{"formula": "Cl interstitial in amorphous InGaZnO4 (cooling rate 3 K/ps)", "case": "site where it sits as a chloride ion in charge state -1, Cl bonded to two Zn atoms at 2.29 and 2.46 Å, E_F at the CBM, relative to ½Cl2", "xc": "hybrid DFT (HSE06)", "remark": "a learned potential made the glass; not checked against measurements; one site in one model", "formation energy (charge -1) [eV]": -0.95}